Calculated properties

Crystal & Case & Method & Remark & C 1s binding energy (referenced to the vacuum level of the adsorbate-free surface, calibrated to one measured line) [eV] \\
\hline
amorphous SiO2 with 4.1 OH per nm² & C atom (in C2H8NSi; bonded to 3 H and N; one of 2 alike) of the adsorbed product of the step O-SiH(NMe2)2* → O-SiH2(NMe2)* + MeN=CH2 (earlier: SiH(NMe2)3 binds at O-H and loses NMe2 as HNMe2), coverage 0.69 per nm² & r²SCAN ΔSCF on r²SCAN+rVV10 geometries & its lab check passed, but had no case like this; one small patch, and a learned potential made the glass; the surface is metastable, as it has a lower form; the product may have lower forms & 291.40 \\